a-InGaZnO₄ obtained at a quenching rate of 3 K ps⁻¹, O atom (bonded to 1 In, 1 Ga and 1 Zn at 1.86 to 2.15 Å), undefected host, quenched structure no. 5 by r2SCAN with semicore states (remark: such values missed their lab check; a learned potential made the glass) → quadrupole coupling C_Q of ¹⁷O 3.38 MHz